A C atom (in C8H23HfN4; bonded to 3 H and N; C-N 1.47 Å; one of 2 alike) of the adsorbed product of the step O-Hf(NEtMe)3* + Me2NNH2 → O-Hf(NEtMe)2(NHNMe2)* + HNEtMe (earlier: Hf(NEtMe)4 binds at O-H and loses NEtMe as HNEtMe) on α-cristobalite SiO2(101) with 4.9 single silanols per nm² (coverage 0.61 per nm²) was studied in HSE06 ΔSCF on r2SCAN+rVV10 geometries (remark: not checked against measurements; the product may have lower forms), where its core-level C 1s binding-energy shift (relative to C bonded to 3 H and N in gaseous Me2NNH2) equals -0.04 eV.
Within harmonic transition-state theory on RPBE//rev-vdW-DF2, the reaction Co(iPr-amd)2* → Co(iPr-amd)* + iPr-amd* on Si-terminated CoSi2(111) (iPr-amd: N,N'-diisopropylacetamidinate) (remark: may be bound too weakly, as this method favours another spin; the barrier may be far too high, as the path may not begin at the reactant's lowest pose; DFT didn't follow the whole path) is found to have a 300 °C reverse rate constant per site at unit coverages, log10(k/s⁻¹) of -17.4 and a log10 of the reactive sticking probability at 300 °C of -22.0.
Within LAK on r2SCAN geometries, a Zn atom (bonded to 4 O at 1.92 to 2.05 Å) (the higher in coupling of 2 such) in amorphous Ga-Zn oxide (Ga:Zn = 1:1) (defect-free, quenched sample 1) (remark: such values missed their lab check; a learned potential made the glass) is found to have a nuclear quadrupole coupling constant C_Q of ⁶⁷Zn of 14.8 MHz.
Within PBE0-D3(BJ), the gas-phase reaction ScCl3(py) → ScCl3 + pyridine (py: pyridine) is found to have a d(Sc-N) to the leaving ligand in the reactant of 2.229 Å, a total Wiberg-Mayer bond order to the dissociating ligand of 0.41, a k$_{rel}$ (relaxed force constant) of the bond undergoing dissociation of 121 N/m, a QTAIM charge of the leaving ligand in the reactant of 0.10 e and a D$_{e}$ (frozen fragment geometries) of 182 kJ mol⁻¹.
Within LAK on r2SCAN geometries, an O atom (bonded to 2 Ga and 1 Zn; 2.52 Å from the defect) at an O vacancy (charge 0; the missing O was bonded to 3 Ga; nearest metals Ga at 1.7 Å, Ga at 1.9 Å, Ga at 2.4 Å, Ga at 2.8 Å and Zn at 3.3 Å) in melt-quenched amorphous InGaZnO$_{4}$ (quench rate 3 K/ps) (remark: such values missed their lab check; a learned potential made the glass) is found to have a nuclear quadrupole coupling constant C_Q of ¹⁷O of 4.27 MHz.
CHCHCHCHCHCHO(ads) → CHCHCHCHCHCO(ads) + H(ads) on the Rh(111) surface was studied in rev-vdW-DF2 (remark: this method missed its lab check), where its activation energy from the adsorbed reactant equals 0.41 eV.
Within r2SCAN with HSE06 band edges, interstitial B in monoclinic HfO2 [P21/c] (remark: a lower state may be missing; the host's gap may be too narrow) is found to have a (+3/+1) transition level above the valence band of 3.71 eV, a (+3/+1) transition level below the conduction band of 1.97 eV, a (+1/−1) transition level above the valence band of 4.71 eV and a (+1/−1) transition level below the conduction band of 0.97 eV.
the Rh/Ti/Rh sandwich with fcc (111) leads and a 7-plane hcp Ti(0001) spacer (written from the bottom layer up, lattice-matched with 16:13:16 surface cells, strains up to 1%, close-packed rows misoriented by 14° at the lower interface and 14° at the upper, upper lead a twin of the lower) was studied in DFT-r2SCAN (remark: an idealized interface), where its Ti–Rh interlayer distance (Rh on top) equals 2.10 Å and its shortest interatomic distance between the Ti layer and the Rh above it equals 2.28 Å.
Within HSE06 on r2SCAN geometries, F-43m 3C-SiC with N impurities filling 6.25% of the Si sites (N_N = 3.0×10²¹ cm⁻³) (without spin-orbit coupling, r2SCAN cell size and shape kept as before doping, periodically spaced neutral dopants, local point group 3m) (remark: not checked against measurements; one dopant per cell can't show mixed charge states) is found to have a ratio of free-carrier concentration in the host bands to dopant concentration of 0.00.
Within RPBE//rev-vdW-DF2, the reaction NH3* → NH2* + H* on Ru(0001) precovered with 2.0 CH2CHCHCH2 per nm² (1.02 nm² cell) (remark: not checked against measurements) is found to have a reaction energy for separately adsorbed reactants and products of -0.21 eV.
Within DFT-r2SCAN, an added hydrogen atom in amorphous Ti$_{37}$Al$_{27}$C$_{36}$ (individual cell, minimum-energy site, local environment: Ti at 1.83, 1.94, 1.99 Å) (remark: a learned potential made the glass) is found to have a frequency of the lowest of three localized H vibrations with the host held fixed of 706 cm-1, a ν$_{2}$ of H (fixed host, ν$_{1}$ ≤ ν$_{2}$ ≤ ν$_{3}$) of 1167 cm-1 and a frequency of the highest of three localized H vibrations with the host held fixed of 1401 cm-1.
F at the Σ5 (001) twist grain boundary in bcc Mo (one solute atom per 0.99 nm²) was studied in DFT-r2SCAN (remark: not checked against measurements), where its E$_{seg}$^FS (substitutional site in bulk Mo → most stable site on either fracture surface, negative = bound) equals -5.64 eV.
one Kr atom on free-standing monolayer h-BN with a ten-atom hole (two fused rings) whose 8 rim atoms each carry one H (the relaxed defect's two sides differ, and one is called the upper) was studied in HSE06-D3(BJ) on r2SCAN+rVV10 geometries (remark: r2SCAN+rVV10 missed its lab check on the few such cases measured; partly strain, at r2SCAN+rVV10's lattice constant), where its transition-state energy E$_{TS}$ for crossing the membrane, relative to the free gas equals 0.48 eV and its barrier to pass through the sheet from its physisorption well on the upper side equals 0.60 eV.
an S vacancy near the interface of amorphous HfO2 on monolayer WS2 (1.5 Å into the monolayer WS2 from interface 2, at a site bonded to 3 W, Fermi level at the VBM of monolayer WS2, against orthorhombic S8) was studied in HSE06+D3(BJ) (remark: one site in one model; not checked against measurements), where its defect formation energy E$_{f}$ for q = 0 equals 3.66 eV, its defect formation energy E$_{f}$ for q = -1 equals 5.19 eV and its defect formation energy E$_{f}$ for q = -2 equals 7.37 eV.
the surface step Al(Me-amd)(C$_{2}$H$_{5}$)$_{2}$(ads) → Al(Me-amd)(C$_{2}$H$_{5}$)(ads) + C$_{2}$H$_{5}$(ads) on the Al/Co termination of CoAl(110) (Me-amd: N,N'-dimethylacetamidinate) was studied in optB88-vdW//rev-vdW-DF2 (remark: the same calculation in rev-vdW-DF2 missed its lab check), where its activation energy from the adsorbed reactant equals 0.37 eV and its transition-state energy relative to the gas-phase reactant equals -1.56 eV.
A H interstitial (H$_{\mathrm{i}}$) in 4H-silicon carbide (polytype 4H, defect charge +1, defect conc. 1E20/cm3, excl. free-carrier scattering, directional avg.) was studied in HSE06 (partly with r2SCAN force constants) + T-matrix and Boltzmann transport (remark: the same calculation in r2SCAN missed its lab check on dopants that give free carriers; the defect's scattering is probably a little low; rough, as an atom is too loosely held to be harmonic), where its lattice contribution to the thermal conductivity at 200 K equals 401 W m⁻¹ K⁻¹, its lattice contribution to the thermal conductivity at 400 K equals 175 W m⁻¹ K⁻¹ and its lattice contribution to the thermal conductivity at 600 K equals 116 W m⁻¹ K⁻¹.
gaseous Mo(NtBu)2(NH2)2 was studied in PBE0-D3(BJ), where its molecular dipole moment equals 0.89 D, its E$_{HOMO}$ equals -6.22 eV, its calculated H-L gap equals 5.74 eV, its zero-point vibrational energy equals 797.5 kJ mol⁻¹, its standard molar entropy S°_m(298 K) equals 575 J/(mol K) and its harmonic IR peak position of the most intense band equals 1275 cm-1.
CO on the clean bixbyite Y$_{2}$O$_{3}$(111) surface (coverage 0.52 × 10¹⁴ cm⁻², molecular state) was studied in RPBE-D3//r2SCAN+rVV10, where its E$_{ads}$ (negative for stable adsorption) equals -0.36 eV.
Within r2SCAN+rVV10, tetragonal (P42/nmc) Hf0.5Zr0.5O2 with Ge on 25% of the cation sites (stress-free, one quasi-random Hf12Zr12Ge8O64 cell) (remark: the tetragonal cell is distorted, and is tetragonal only on average) is found to have a mean Bader charge on Ge atoms of 2.52 e, a mean Bader charge on Hf atoms of 2.73 e, a mean Bader charge on Zr atoms of 2.69 e and a mean Bader charge on O atoms of -1.33 e.
Migration of the O interstitial in copper dialuminide [I4/mcm, no. 140] (fastest direction: [001]) was studied in RPBE + harmonic transition-state theory on rescaled r2SCAN geometries and vibrations (remark: not checked against measurements), where its base-10 logarithm of the diffusivity D (m²/s) at 100 °C equals -20.2, its base-10 logarithm of the diffusivity D (m²/s) at 400 °C equals -13.9, its base-10 logarithm of the diffusivity D (m²/s) at 800 °C equals -10.9, its apparent activation energy of the diffusion coefficient at 400 °C equals 1.05 eV and its base-10 logarithm of the Arrhenius prefactor for diffusion in m²/s at 400 °C equals -6.0.
inward diffusion of C at the W(110) surface (1.8 C atoms/nm², from its most stable site on the surface to that up to 2.15 Å deep) was studied in RPBE on rescaled rev-vdW-DF2 geometries, where its energy barrier for the entire pathway, neglecting zero-point vibrational energy equals 2.27 eV.
the reaction Ru(PH$_{3}$)(g) + e⁻ → Ru⁻(g) + PH$_{3}$⁺(g) + e⁻ was studied in ωB97M-V//ωB97X-D3(BJ) (remark: not checked against measurements; a species has a lower, rearranged form; an atom's spin-orbit lowering may be too small), where its thermochemical threshold at 0 K equals 10.16 eV.
A Fe interstitial (Fe$_{\mathrm{i}}$) in wurtzite aluminum nitride (q = +1, 3 unpaired spins) was studied in DFT-HSE06, where its Fe self-force constant along the softest principal axis equals 12.5 eV/Å², its Fe self-force constant in the principal direction of intermediate stiffness equals 19.9 eV/Å² and its largest eigenvalue of the on-site force-constant matrix of Fe equals 19.9 eV/Å².
A self-supporting film (orientation (100), thickness 2.87 nm) of nickel disilicide [Fm$\bar{3}$m, no. 225] (atomic layers: 21, termination: Si on both faces) was studied in RPBE on rescaled r2SCAN geometries, where its Fermi-level DOS per atom equals 0.281 states/(eV atom).
Within DD-PBE0 on HSE06 geometries, a Fe substitutional (Fe$_{\mathrm{Si}}$) in diamond cubic silicon [Fd$\bar{3}$m, no. 227] (charge 0, spin 2, about Cs symmetry, nucleus: Si with 3 Si at 2.34 to 2.36 Å and 1 Fe at 2.44 Å, 2.44 Å from the atom with the most spin) is found to have a net unpaired spin inside the atomic Voronoi polyhedron of -0.035 electrons.
hydrolysis of the Si–N bond in the silicon nitride cluster model Si(OH)$_{2}$F-NHSiH$_{3}$ by water in aqueous solution (microsolvated by 3 additional waters, in pure water, associative channel) was studied in ωB97M-V/C-PCM//B3LYP-D4 (remark: this method missed its lab check; ωB97M-V's Si-N barriers are far below those from measured etch rates), where its overall free-energy barrier ΔG‡ (25 °C, largest climb from the reactants or any earlier minimum) equals 65.4 kJ mol⁻¹ and its log10 of the per-bond transition state theory rate in s⁻¹ at 25 °C in pure H2O equals 1.3.
gaseous NiCl2(AsH3) (name: (arsine)dichloronickel) was studied in ωB97M-V without VV10//ωB97X-D3(BJ), where its electric dipole moment equals 4.60 D.
Within r2SCAN+rVV10//rev-vdW-DF2, the reaction 7 NiSi2(s) + Ni(CH2CHCH2)2(g) → 8 NiSi(s) + 6 SiC(s) + 5 H2(g) (remark: this method missed its lab check, putting depositions too far uphill) is found to have a ZPE-uncorrected reaction energy (electronic energies only) of -5.16 eV, a ΔG at 200 °C with each gas at 1 bar of -7.73 eV, a ΔG at 300 °C with each gas at 1 bar of -8.06 eV and a ΔG at 400 °C with each gas at 1 bar of -8.40 eV.
an adsorbed B monomer on clean θ-TaN(0001) (Ta-terminated) was studied in rev-vdW-DF2 (remark: not checked against measurements), where its energy of adsorption from the free atom (negative for stable adsorption) equals -5.957 eV.
the first transition state in the aqueous cleavage of the Si-N bond of Si(OH)2-NH in the ring Si(OH)2NH(SiH2NH)3 (a cluster model of silicon nitride) by F⁻ (3 further explicit waters, etchant at 1 mol/L, associative path; at this point: Si-F forms) was studied in B3LYP-D4/C-PCM, where its interatomic distance r(Si-N) for the bond to the departing group equals 1.734 Å, its imaginary frequency magnitude equals 51 cm-1, its length of the forming Si–F bond equals 2.344 Å and its angle between the incoming and leaving groups at the reaction center equals 77 degrees.
a free-standing (011) slab of polar orthorhombic (Pca21) ZrO$_{2}$ with 8 cation layers (top and bottom surfaces each with 3 adsorbed H$_{2}$O per 38 Å² cell, polar direction c) was studied in r2SCAN+rVV10 (remark: not checked against measurements), where its parent-crystal ΔE vs. bulk monoclinic (P21/c) equals 34.8 meV per cation.
Within ωB97M-V//ωB97X-D3(BJ), gaseous TaF5(NCMe) (name: (acetonitrile)pentafluorotantalum) is found to have a C(2p) character of the attached electron's orbital at the anion's equilibrium geometry of 36 %, a N(2p) character of the attached electron's orbital at the anion's equilibrium geometry of 28 %, a Ta(5d) character of the attached electron's orbital at the anion's equilibrium geometry of 11 %, a C(2s) character of the attached electron's orbital at the anion's equilibrium geometry of 10 %, a F(2p) character of the attached electron's orbital at the anion's equilibrium geometry of 5 % and a H(1s) character of the attached electron's orbital at the anion's equilibrium geometry of 4 %.